{"compound": "Mn6Mg2CN", "space_group": "P4/mmm", "method": "GGA-PBE", "ΔHf [eV atom⁻¹]": -0.1}
{"compound": "PbTi2SnO6", "space_group": "P4/mmm", "method": "GGA-PBEsol", "cell length a [angstrom]": 5.532, "c [angstrom]": 3.911, "crystallographic density Dx [g/cm³]": 7.182, "avg. NN distance rNN [angstrom]": 2.117}
{"compound": "ordered GeS0.5Se0.5", "system": "two-dimensional structure, strained +1% along both in-plane axes", "method": "LDA", "calculated lowest direct band-gap energy E_dir [eV]": 1.075}
{"compound": "ordered Na0.5Li0.5BiO3", "space_group": "R32", "method": "SevenNet-0+D3(BJ) (machine-learned potential)", "second-order elastic constant C11 [GPa]": 177.8, "second-order elastic constant C12 [GPa]": 80.53, "second-order elastic constant C13 [GPa]": 65.42, "second-order elastic constant C33 [GPa]": 123.9, "second-order elastic constant C44 [GPa]": -323.6}
{"compound": "ZrTaSnSe6", "space_group": "P3m1", "system": "-0.5% strain applied along the [11-20] axis", "method": "r2SCAN+D3(BJ)", "volume [Å³ per atom]": 24}
{"compound": "CdZnSn2O6", "space_group": "R3", "system": "+0.5% biaxial strain in the (0001) plane", "method": "GGA-PBE", "calculated VBM–CBM gap [eV]": 1.3}
{"compound": "AlNbAs2Br2", "system": "two-dimensional structure, strained +1.6% along both in-plane axes", "method": "GGA-PBEsol", "remark": "doubtful", "ionization potential (IP) [eV]": 5.6}
{"compound": "Ba3HfZr2O9", "space_group": "Pmm2", "system": "cell parameters taken from Ba3HfTi2O9", "method": "GGA-PBE", "avg. NN distance rNN [angstrom]": 2.208, "mean distance between the zirconium site and the 5 closest atoms [angstrom]": 2.047}